Computed values

crystal; symmetry; system; theory; remark; result
Fe4CoGe2; R-3m; -; RPA@PBEsol; doubtful: it includes the strain energy of another functional's geometry; formation energy -0.05 eV per atom
tetragonal AlIn8; I4/mmm; -; DFT-PBEsol; -; formation energy 0.05 eV per atom
monoclinic C4Cl6; C2/m; -; rVV10; doubtful; mean electron effective mass 1.50 electron masses
orthorhombic V2ScBSi; Cmcm; -; DFT-PBE; -; formation energy -0.28 eV per atom
tetragonal IrFeYSi2; I-4m2; -; MACE-MPA-0 (machine-learned potential); -; lowest optical phonon at the zone centre (negative if imaginary) 126.2 cm⁻¹
tetragonal ZnRu5Hf4; P4/mmm; -; DFT-PBEsol; -; bulk modulus 213 GPa
cubic BeTe; F-43m; -; DFT-HSE06; -; mean electron effective mass 0.34 electron masses
hexagonal Cu6NbTi2; P6/mmm; -; DFT-PBEsol; -; formation energy -0.09 eV per atom
tetragonal MoW4Nb3; I4/mmm; I4/mmm configuration, 42% heteroatomic pairs; PET-OMat-S (machine-learned potential); -; formation energy -0.03 eV per atom
tetragonal In2Pt5Sc; I4/mmm; ε_biax = +0.75% in the (001) plane; DFT-PBEsol; -; volume 16.5 Å³ per atom
rhombohedral CoMoSi4; R-3m; -; MACE-MPA-0 (machine-learned potential); -; formation energy -0.25 eV per atom
Pd14Ni6Sb7; R-3; -; DFT-PBE; -; net magnetic moment 0.00 μB per atom